First-principles data

Calculations on tetragonal Bi2Na3Sn (#123) with r2SCAN+rVV10 yield a calculated VBM–CBM gap of 0.00 eV.
With DFT-HSE06, we obtain for orthorhombic AsGe5HgSbSi2 (#44) a calculated VBM–CBM gap of 0.00 eV.
Calculations on the tetragonal OsSi3Y (101) surface (#107) with DFT-PBEsol yield an E_surf of 1.60 J/m^2.
With DFT-r2SCAN, we obtain for monoclinic AlAsBa3CaO8 (#7) a calculated VBM–CBM gap of 3.87 eV.
In the lab, CTa (Fm-3m) shows a density of 14.5 g/cm³ (fcc) and a cohesive energy of 8.51 eV per atom (cubic, atomization energy from thermochemical data at 298 K). Calculations on B1 CTa with DFT-r2SCAN yield a density of 14.43 g/cc, an energy relative to the most stable decomposition products of -30 meV/atom, a cohesion energy of 8.47 eV atom⁻¹ and a DOS at E_F of 0.30 per eV per atom.
Calculations on tetragonal BaOPb2 (#129) with r2SCAN+rVV10 yield a density of 9.14 g/cc, a cohesion energy of 4.13 eV atom⁻¹ and a DOS at E_F of 0.309 per eV per atom.
With DFT-r2SCAN, we obtain for ZnIn4Se5 (P-3m1) a B_0 of 21 GPa.
Calculations on cubic CuFeSc2 (#225) with DFT-r2SCAN yield an average volume per atom of 16.4 Å³ per atom.